Calculated properties

Task: estimate the r2SCAN meta-GGA result for AlYb₂SbO₆ (space group I4/m).
Answer: μ_Yb 0.10 Bohr magnetons

Task: estimate the r2SCAN meta-GGA result for PdRhNiFe (space group Pmmm).
Answer: μ_Fe 3.40 Bohr magnetons, μ_Ni 0.98 Bohr magnetons, μ_Rh 0.89 Bohr magnetons and μ_Pd 0.39 Bohr magnetons

Q: What does r2SCAN+U give for Ba2MnO3F (space group P4/nmm)?
A: The μ_Mn is 3.42 Bohr magnetons.

Q: What does r2SCAN+U give for Rb2NaCrOF5 (space group Fmm2)?
A: The μ_Cr is 1.63 Bohr magnetons and the μ_O is -0.15 Bohr magnetons.